Simulation summary

Formula & Symmetry & Case & Method & Remark & Result \\
\hline
clean Si(001)-2×1, calculated in a cell of four dimers & - & reaction BH3(g) → BH2* + H* (dissociative adsorption) at the two atoms of one dimer (bare Si and bare Si), 1.18 nm² cell & r2SCAN+rVV10 & not checked against measurements & adsorption energy prior to reaction, negative for binding -2.19 eV; reaction energy from separated reactants to product -2.15 eV \\
two H trapped at one O vacancy in amorphous In–Ga–Zn–O with an In:Ga:Zn cation ratio of 4:1:1 & - & average over sites & DD-PBE0 + transition-state theory with r2SCAN prefactors & a learned potential made the glass; not checked against measurements; in r2SCAN it would probably ionise first at some sites & log₁₀ Γ (Γ in s⁻¹), minimum-barrier H hop between metal sites, charge 0, T = 100 °C 0.8; log₁₀ Γ (Γ in s⁻¹), minimum-barrier H hop between metal sites, charge 0, T = 250 °C 4.3; log₁₀ Γ (Γ in s⁻¹), minimum-barrier H hop between metal sites, charge 0, T = 400 °C 6.2 \\
bare TiN(100) & - & MoCl5 adsorbed on a full inhibitor layer of methanethiol (bound by MeSH → CH3S* + ½ H2; 6.2 per nm²), 1.78 nm² cell & transition-state theory on rev-vdW-DF2//r2SCAN+rVV10 & not checked against measurements; it binds more strongly between the inhibitors; its electronic state is in doubt; the adsorbed precursor is ionized, so this holds only at about one per cell; with estimated vibrations & Arrhenius activation energy for molecular desorption (400 °C) 1.00 eV; decadic logarithm of the molecular desorption rate constant in s⁻¹ at 250 °C 7.2; decadic logarithm of the molecular desorption rate constant in s⁻¹ at 400 °C 9.4; decadic logarithm of the molecular desorption rate constant in s⁻¹ at 550 °C 10.7 \\
Cu4MgY & F-43m & - & RPBE + Boltzmann transport & the same calculation in r2SCAN missed its lab check & electron-phonon resistivity ρ_e-ph at T = 295 K 13.6 uOhm cm; electron-phonon resistivity ρ_e-ph at T = 373 K 17.7 uOhm cm; electron-phonon resistivity ρ_e-ph at T = 673 K 34.3 uOhm cm \\
rocksalt-structured GaN with substitutional Sc at a cation fraction of 41.7% & - & cell and ions relaxed to zero stress, single Ga28Sc20N48 SQS cell & PBEsol & the same calculation in r2SCAN+rVV10 missed its lab check & energy referenced to the wurtzite polymorph 217.3 meV per formula unit \\
C at an interstitial site of the Σ9(221)[1-10] STGB in RuAl with the CsCl structure & - & number of solute atoms per unit GB area = 1.25 nm⁻² & r²SCAN & - & nearest-neighbour C–Ru spacing (minimum) 1.99 Å; nearest-neighbour C–Al spacing (minimum) 2.07 Å; Bader partial charge on the C solute -1.26 e; Δδ_n (normal expansion, relative to clean GB) 0.09 Å \\
bare Mo(110) & - & reaction MoCl5 → MoCl4* + Cl* at a full inhibitor layer of tris(dimethylamino)(methyl)silane (bound by SiMe(NMe2)3 → SiC5H15N2* + C2H6N*; 1.3 per nm²), less one molecule per cell,, 1.54 nm² cell, gas at 10 Pa & transition-state theory on rev-vdW-DF2//r2SCAN+rVV10 & not checked against measurements; an upper limit; with estimated vibrations & log10 of the reaction probability per surface collision at 400 °C 0.0 \\
wurtzite AlN & P63mc & interstitial N, in its lowest form at each charge & HSE06 & not checked against measurements & relaxation volume in charge state 0 10.9 Å3; slope of the defect formation energy versus biaxial strain in the (001) plane (tensile positive) for charge state 0 -251 meV/%; dE_f/dε for uniaxial stress ∥ [100] (ε > 0 in tension, q = 0, min. over orientations) -115 meV/%; highest slope of formation energy vs. tensile strain among defect orientations, uniaxial stress along [100], charge 0 -37 meV/% \\
reaction Ti(Cp)* → Ti(cyclo[CCHCHCHCH])* + H* on Al-terminated Al3Ti(110) & - & - & rev-vdW-DF2 & this method puts whole depositions too far uphill & reaction energy at infinite separation of the adsorbed species 0.64 eV \\
ZnGaInO4 & P2/m & complex formed by a zinc-on-gallium antisite defect and a zinc-on-gallium antisite defect, chemically ordered cations, lowest-energy relaxed structure in each charge state & DD-r2SCAN & the supercell may bias an open shell's anisotropy; not checked against measurements & slope of the defect formation energy versus biaxial strain in the (001) plane (tensile positive) for charge state 0 -42 meV/%; dE_f/dε (uniaxial stress ∥ [100], tensile ε > 0, q = 0) -11 meV/% \\
zinc-blende BP & - & oxygen on the phosphorus site, neutral charge state, 1 unpaired electron, defect concentration 1 × 10²⁰ cm⁻³ & PBEsol (partly with r2SCAN force constants) + T-matrix and Boltzmann transport & the same calculation in r2SCAN missed its lab check; leaves out scattering by the defect's spin or reorientation; from a small supercell, whose images affect the defect strongly & avg. phonon-defect scattering rate (ΔIFC only, f = 1.5 THz) 0.082 ns⁻¹; avg. phonon-defect scattering rate (ΔIFC only, f = 2 THz) 0.27 ns⁻¹; avg. phonon-defect scattering rate (ΔIFC only, f = 3 THz) 1.6 ns⁻¹; avg. phonon-defect scattering rate (ΔIFC only, f = 4 THz) 6.4 ns⁻¹; avg. phonon-defect scattering rate (ΔIFC only, f = 6 THz) 82 ns⁻¹; avg. phonon-defect scattering rate (ΔIFC only, f = 8 THz) 73 ns⁻¹ \\
clean (111) surface of copper & - & p-toluidine adsorbed, supercell area of 0.88 nm² & transition-state theory on rev-vdW-DF2//r2SCAN+rVV10 & this method missed its lab check on desorption & Arrhenius activation energy for molecular desorption (250 °C) 0.88 eV; decadic logarithm of the molecular desorption rate constant in s⁻¹ at 150 °C 7.3; decadic logarithm of the molecular desorption rate constant in s⁻¹ at 250 °C 9.3; decadic logarithm of the molecular desorption rate constant in s⁻¹ at 350 °C 10.7; decadic logarithm of the molecular desorption rate constant in s⁻¹ at 450 °C 11.6 \\
Al(CH3)3F(ads) → Al(CH3)3(ads) + F(ads) on RhAl(110) with mixed Al/Rh termination & - & - & optB88-vdW//rev-vdW-DF2 & the same calculation in rev-vdW-DF2 missed its lab check; only an estimate, as no saddle converged & E_TS − E_IS, with the adsorbed reactant as initial state 0.18 eV \\
first intermediate (IM1) of the aqueous In(OH)2(H2O)-PH2 + HF reaction (In–P cleavage, InP cluster model) & - & 3 further explicit waters, etchant at 1 mol/L, a path on which the metal first binds the new group; at this point: with the bond whole and no new group other than water on the metal & B3LYP-D4/C-PCM & - & indium–phosphorus separation along the bond to the leaving group 2.732 Å \\
monoclinic ZrO2 & P2_1/c & magnesium on the zirconium site & HSE06 & this charge state isn't settled & minimum Mg–O interatomic distance in charge state -2 2.04 Å; off-center displacement of Mg (charge state -2) 0.09 Å \\
first transition state in the aqueous cleavage of the Ge-Si bond of Ge(OSiH3)2(SiH3)-SiH3 (a cluster model of SiGe under its native oxide) by water & - & 3 further explicit waters, in pure water, direct path with no adduct; at this point: Ge-O forms, Ge-Si breaks and H transfer & ωB97M-V/SMD//B3LYP-D4 & - & Wiberg bond order between the central Ge and the leaving Si 0.11; IAO net charge q(Ge) of the central atom 1.27 e; IAO charge q(Si) of the leaving atom -0.26 e; Ge-O WBO (bond being formed) 0.71 \\
wz-AlN:Zn,Si with 8.33% Zn and 8.33% Si as percentages of all cation sites & - & cell and ions relaxed to zero stress, single Al40Zn4Si4N48 SQS cell & r²SCAN & - & piezoelectrically stiffened longitudinal sound velocity along the c axis 10.66 km/s \\
wurtzite GaN & P6_3mc & complex formed by hydrogen at an interstitial site and calcium on the gallium site, overall spin moment 1 μB when the defect charge is +1, 0 μB when it is 0 & DD-r2SCAN & - & E(+/0) - E_VBM 0.33 eV; donor ionization energy (+/0) 3.36 eV \\
a free-standing (011) film of 8 cation layers cut from polar orthorhombic (Pca21) HfO2 & - & polar axis c, with 1 × (F⁻ added on the positive face and H⁺ added on the negative face) per 37 Å² cell & PBEsol on r2SCAN+rVV10 geometries & not checked against measurements; rough, as the bare film leaves this phase & ΔE_rxn per pair of charges added to the faces (clean-slab reference, HF consumed, exothermic if negative) -1.551 eV \\
amorphous multicomponent oxide with In, Ga and Zn cations in a mole ratio of 3:2:1 & - & O atom (bonded to 3 In and 1 Ga; 2.52 Å from the defect) at interstitial H (charge -1; as H on metal; nearest metals Ga at 1.8 Å, In at 2.0 Å, Zn at 2.4 Å, In at 2.5 Å and Ga at 2.8 Å) & r²SCAN & such values missed their lab check; a learned potential made the glass; usually not the lowest form at this charge; includes a lasting rearrangement of the glass & C_Q (e²qQ/h) of ¹⁷O 2.14 MHz; quadrupolar asymmetry 0.52 \\
the gas-phase dissociative electron attachment e⁻ + MoO2Cl2(NHMe2) → MoOCl2(NHMe2) + O⁻ & - & - & PBE0-D3(BJ)//ωB97X-D3(BJ) & not checked against measurements; a ground state's spin is unsure & thermochemical threshold E_th(0 K) 4.04 eV \\
amorphous SiC:H with a hydrogen content of 42 at.% (simulation cell Si40C44H60) & - & one Xe atom & transition-state theory on PBE0-D3(BJ) on r2SCAN+rVV10 geometries & not checked against measurements; the glass is a bond-switching model; uncertain by an order of magnitude or more; a real film may be far more permeable; in some cells the top is approximate, as no saddle converged & base-10 logarithm of the dilute-gas permeability P in mol/(m s Pa) at 25 °C, median across 5 cells -71.2; base-10 logarithm of the dilute-gas permeability P in mol/(m s Pa) at 200 °C, median across 5 cells -50.2; base-10 logarithm of the dilute-gas permeability P in mol/(m s Pa) at 400 °C, median across 5 cells -39.6 \\
amorphous multicomponent oxide with In, Ga and Zn cations in a mole ratio of 1:1:4 & - & Zn atom (bonded to 4 O; 3.59 Å from the defect) at an O vacancy (charge +2; the missing O was bonded to 1 In, 1 Ga and 1 Zn; nearest metals In at 2.3 Å, Zn at 2.5 Å, Ga at 2.7 Å, In at 3.4 Å and In at 3.5 Å) & LAK on r2SCAN geometries & such values missed their lab check; a learned potential made the glass & ⁶⁷Zn C_Q 25.3 MHz \\
excess Al atom in non-crystalline CaMgSi2O6 & - & charge state q = 0, arithmetic mean over cells & DD-PBE0 on r2SCAN geometries & not checked against measurements; a learned potential made the glass; charge or spin leaves the guest in some cells; a lower path may be missing & migration barrier over 10 Å from the lowest-energy site 3.85 eV \\
an O vacancy near the interface of amorphous SiO2 on amorphous InGaZnO4 (model 2) & - & 1.2 Å into the amorphous InGaZnO4 from interface 1, total charge +1, reaction: H in the O vacancy → the vacancy + H on a nearby anion & HSE06 + transition-state theory with a kT/h prefactor & one path at one site in one model; not checked against measurements & log10 k_f (k_f in s⁻¹, ZPE-corrected) at 125 °C -3.2; log10 k_f (k_f in s⁻¹, ZPE-corrected) at 400 °C 3.6 \\
Ru-decorated Σ11 (113)[1-10] STGB of FCC Ir & - & substitutional (Ir replaced), solute loading 8.16 atoms per nm² & r²SCAN & the solute's site lies off the boundary plane & nearest-neighbour Ru–Ir spacing (minimum) 2.65 Å; nearest-neighbor Ru-Ru distance (shortest) 2.72 Å; Bader partial charge on the Ru solute 0.32 e; Δδ_n (normal expansion, relative to clean GB) -0.03 Å \\
gaseous Co(CO)3 & - & name: tricarbonylcobalt & PBE0-D3(BJ)//ωB97X-D3(BJ) & not checked against measurements; the double hybrid and the other functionals disagree & electron affinity (vertical) 1.13 eV; adiabatic electron affinity (EA_a) 1.53 eV; vertical electron detachment energy of the anion 1.95 eV \\
gaseous 2,3-dimethyl-1,3-butadiene (dmbd) & - & C atom (bonded to 2 H and C; one of 2 alike), isolated molecular species & r2SCAN on r2SCAN+rVV10 geometries & - & ground-state q_Bader(C) -0.12 e; Bader atomic charge q(C) in the core-hole final state, hole charge counted -1.23 e \\
gas-phase dissociative electron attachment e⁻ + Rh(OMe) → Rh + OCH3⁻ & - & - & PBE0-D3(BJ)//ωB97X-D3(BJ) & not checked against measurements; a ground state's spin is unsure; an atom's spin-orbit lowering may be too small & thermochemical threshold E_th(0 K) 1.00 eV \\
aluminum cluster containing 5 atoms, supported on ruthenium(0001) & - & most stable configuration found, no reaction with the surface & PBEsol & the same calculation in r2SCAN+rVV10 missed its lab check; a larger cell may hold a lower, longer shape & binding energy of one atom to the rest of the adsorbed cluster, relative to an isolated adatom (positive if bound) 0.42 eV \\
gaseous CrMe2 & - & name: dimethylchromium & CCSD(T)//ωB97X-D3(BJ) & not checked against measurements & IP_vert 7.96 eV; adiabatic ionization energy (AIE) including structural rearrangement of the cation 6.34 eV; electron affinity (vertical) 0.37 eV; adiabatic electron affinity (EA_a) 0.95 eV; vertical electron detachment energy of the anion 1.46 eV \\
gaseous CHF2CHF & - & name: 1,2,2-trifluoroethyl radical & ωB97M-V//ωB97X-D3(BJ) & - & F 2p character of the excess-electron orbital in the fragmented anion 81 %; C 2p character of the excess-electron orbital in the fragmented anion 11 %; C 2s character of the excess-electron orbital in the fragmented anion 5 %; spatial extent (rms radius) of the excess-electron orbital in the fragmented anion 1.4 Å \\